Calculated properties

formula & system & method & remark & E$_{surf}$ (mean of both faces, relative to the crystal and free NH3 at 0 K) [J/m2] & relative energy (references: bulk monoclinic P21/c and free NH$_{3}$, 0 K) [meV per cation] \\
\hline
a free-standing (111) film of 5 cation layers cut from monoclinic (P21/c) Hf0.5Zr0.5O2 & Hf and Zr in alternate planes, with 3 NH3 taken up on each face per 49 Å² cell & LDA on r²SCAN+rVV10 geometries & not checked against measurements & 0.19 & 58.7 \\